PBE0-D3(BJ) run on gas-phase reaction Ti(CH3CH(CH3)O)4 → Ti(CH3CH(CH3)O)3(CH3) + CH3CHO (remark: the same calculation in ωB97M-V missed its lab check on main-group barriers) finished: one-step enthalpy of activation, 298 K = 235.9 kJ/mol, activation entropy at 298 K and 1 bar (one step) = -7 J/(mol K)